Crystal; Space group; Theory; Result
Ta3Mo5; P2/m; DFT-r2SCAN; "plasma frequency 5.99 eV; v_F,rms 6.78 ×10⁵ m/s; ρ_0λ product 10.1 ×10⁻¹⁶ Ω m²; minimum plasma frequency 5.58 eV; ω_p,max 6.36 eV; best-axis ρλ 8.75 ×10⁻¹⁶ Ω m²"
MgNb₂V₂O₈; C2, no. 5; r2SCAN+U shifted to the HSE06 gap; "computed excess of the optical onset over the energy gap 0.05 eV; direct optical absorption onset E_onset at 10 μm⁻¹ 2.29 eV; direct absorption coefficient at 589 nm 0.00 per μm; maximum theoretical PV efficiency for a 0.5-micrometer-thick absorber (direct absorption only) 17.5 %"